Calculated properties

rev-vdW-DF2//r2SCAN+rVV10 predicts that the reaction CH3S* + H2O → MeSH + OH* at a full inhibitor layer of methanethiol (bound by MeSH → CH3S* + ½ H2; 8.1 per nm²) on bare tungsten(110) (lateral cell area: 1.48 nm²) (remark: r2SCAN+rVV10 missed its lab check on layers' densities and losses; other bonds change too; the gaseous product is hardly bound there) has a reaction energy (from the separated reactants to the adsorbed products) of 1.14 eV.
optB88-vdW//r2SCAN+rVV10 gives the reaction RuCpEt(CO)2 → Ru(C5H5)(CO)2* + Et* (RuCpEt(CO)2 = dicarbonyl(cyclopentadienyl)(ethyl)ruthenium) at a full inhibitor layer of acetic acid (bound by AcOH → C2H3O2* + ½ H2; 5.6 per nm²), less one molecule per cell, on bare TiN(100) (1.78 nm² cell) (remark: not checked against measurements) a transition-state energy (relative to the separated reactants) of 0.38 eV, an activation barrier (from the adsorbed state) of 1.74 eV, a shift of the transition-state energy by the inhibitor (inhibited less uninhibited surface, each at its best site) of 0.68 eV and a reaction energy (from the separated reactants to the adsorbed products) of -0.44 eV.
transition-state theory on optB88-vdW//r2SCAN+rVV10 gives the reaction Ru(acac)3 → C15H20O6Ru* + H* (by C-H scission; Ru(acac)3 = tris(acetylacetonato)ruthenium) at a full inhibitor layer of acetic acid (bound by AcOH → C2H3O2* + ½ H2; 7.6 per nm²) on bare ruthenium(0001) (in-plane cell area 1.57 nm², pressure of the gas 10 Pa) (remark: not checked against measurements; a higher saddle may lie on the way; the inhibitors move aside, over an unknown barrier; with estimated vibrations) a Arrhenius activation energy of the reaction from the adsorbed state (250 °C) of 2.58 eV, a log10 of the rate constant of the reaction from the adsorbed state in s⁻¹ (250 °C) of -15.8 and a log10 of the reaction probability per collision (250 °C) of -28.0.
transition-state theory on r2SCAN+rVV10 predicts that bis(ethylcyclopentadienyl)ruthenium adsorbed on a full inhibitor layer of (dimethylamino)trimethylsilane (bound by SiMe3(NMe2) → SiC5H14N* + ½ H2; 1.9 per nm²) on bare Cu(110) (1.08 nm² cell) (remark: not checked against measurements; with estimated vibrations) has a Arrhenius activation energy of molecular desorption (250 °C) of 0.73 eV, a log10 of the prefactor of molecular desorption in s⁻¹ (250 °C) of 18.2, a log10 of the rate constant of molecular desorption in s⁻¹ (150 °C) of 9.6, a log10 of the rate constant of molecular desorption in s⁻¹ (250 °C) of 11.2 and a log10 of the rate constant of molecular desorption in s⁻¹ (350 °C) of 12.4.
r2SCAN+rVV10 gives the reaction Mo(CO)3(cht·H)* + H2 → MoH(CO)3* + cht·H2 on methylated amorphous SiO2 (a model of SiOCH), with 2.8 Si-CH3 and 1.4 OH per nm², carrying the product of O-H* + Mo(cht)(CO)3 → O-Mo(CO)3(cht·H)* (1.45 nm² cell) (remark: not checked against measurements; one patch of a glass that a learned potential made; the precursor's own reaction is doubtful; the slab may have a lower form) a reaction energy (from the separated reactants to the adsorbed products) of -0.24 eV, a reaction energy (from the separated reactants to the separated products) of 0.82 eV, a reaction energy (from the separated reactants to the separated products, with the surface annealed) of 0.61 eV and a desorption energy of the gaseous product of 1.06 eV.
transition-state theory on optB88-vdW//r2SCAN+rVV10 predicts that the reaction Co(C5H5)* + H2 → CoH(C5H5)* + H* (with that H on an atom that held the fragment) on amorphous HfO2 carrying chemisorbed O-Co(C5H5)* (from CoCp2 + O-H*, CpH eliminated), 6.7 OH per nm² (in-plane cell area 1.19 nm², pressure of the gas 10 Pa) (remark: not checked against measurements; one patch of a glass that a learned potential made; the precursor's own reaction is doubtful; the product can fall back, so it assumes a further step that takes 1 s; the reference surface relaxed to a lower form; with estimated vibrations) has a log10 of the net rate per site in s⁻¹, ignoring competing reactions (150 °C) of -16.9, a log10 of the net rate per site in s⁻¹, ignoring competing reactions (250 °C) of -15.9, a log10 of the net rate per site in s⁻¹, ignoring competing reactions (350 °C) of -15.3 and a log10 of the net rate per site in s⁻¹, ignoring competing reactions (450 °C) of -14.8.
r2SCAN+rVV10 gives the reaction C4H9S* + H2O → BuSH + OH* at a full inhibitor layer of butanethiol (bound by BuSH + OH* → C4H9S* + H2O; 4.1 per nm²) on amorphous MoO3 with 4.1 OH/nm² (model of the native oxide on Mo) (lateral cell area: 1.46 nm²) (remark: this method missed its lab check on layers' densities and losses; from a constrained structure, not a true saddle; one patch of a glass that a learned potential made) an activation barrier (from the adsorbed state) of 1.48 eV and a transition-state energy (relative to the separated reactants) of 0.81 eV.
optB88-vdW//r2SCAN+rVV10 predicts that the reaction N-[C6H12BO2]* + Ru(EtCp)2 → N-Ru(EtCp)* + [C6H12BO2]EtCp (Ru(EtCp)2 = bis(ethylcyclopentadienyl)ruthenium) at a full inhibitor layer of pinacolborane (bound by HBpin + H* → BC6H12O2* + H2; 1.7 per nm²) on amorphous Si3N4 surface with 4.3 NH2 nm⁻² and 4.3 NH nm⁻² (lateral cell area: 1.16 nm²) (remark: not checked against measurements; from a constrained structure, not a true saddle; its edge-sharing tetrahedra may be unusually reactive; one patch of a glass that a learned potential made; the slab has a lower form) has a transition-state energy (relative to the separated reactants) of 5.11 eV and an activation barrier (from the adsorbed state) of 6.10 eV.
transition-state theory on optB88-vdW//r2SCAN+rVV10 predicts that the reaction Mo(cht)(CO)3 → Mo(cht)(CO)2* + CO* (Mo(cht)(CO)3 = tricarbonyl(cycloheptatriene)molybdenum) on uncovered cubic TaN(100) in a distorted form (in-plane cell area 1.54 nm², pressure of the gas 10 Pa) (remark: r2SCAN+rVV10 missed its lab check on sticking probabilities; a structure isn't fully relaxed; its electronic state is in doubt; the adsorbed molecule has a nearly broken bond; the ideal slab's distortion is peculiar to this cell; the product can fall back, so it assumes a further step that takes 1 s; with estimated vibrations) has a log10 of the net rate per site in s⁻¹, ignoring competing reactions (150 °C) of -7.3, a log10 of the net rate per site in s⁻¹, ignoring competing reactions (250 °C) of -5.9, a log10 of the net rate per site in s⁻¹, ignoring competing reactions (350 °C) of -5.0 and a log10 of the net rate per site in s⁻¹, ignoring competing reactions (450 °C) of -4.2.
transition-state theory on HSE06-D3(BJ)//r2SCAN+rVV10 gives the reaction [C4H10O3P]H* + Hf(NMe2)4 → [C4H10O3P]Hf(NMe2)3* + HNMe2 (Hf(NMe2)4 = tetrakis(dimethylamido)hafnium) at a full inhibitor layer of butylphosphonic acid (bound by BuPO3H2 + OH* → PC4H10O3* + H2O; 4.5 per nm²), less one molecule per cell, on hydroxylated monoclinic ZrO2(-111) with 4.5 bridging OH nm⁻² (in-plane cell area 1.33 nm², pressure of the gas 10 Pa) (remark: not checked against measurements; a chelated product may be lower; the reference layer relaxed to a lower form; the top may be a constrained point on the way into the layer; with estimated vibrations) a log10 of the reverse rate constant in s⁻¹ (250 °C) of 1.6.
transition-state theory on r2SCAN+rVV10 gives the reaction C3H8N* + H2 → NMe3 + H* at a full inhibitor layer of trimethylamine (bound by NMe3 → C3H8N* + ½ H2; 3.3 per nm²) on bare molybdenum(110) (in-plane cell area 1.54 nm², pressure of the gas 10 Pa) (remark: this method missed its lab check on layers' densities and losses) a Arrhenius activation energy of desorption of the gaseous product (250 °C) of 0.73 eV, a log10 of the prefactor of desorption of the gaseous product in s⁻¹ (250 °C) of 17.2 and a log10 of the rate constant of desorption of the gaseous product in s⁻¹ (250 °C) of 10.1.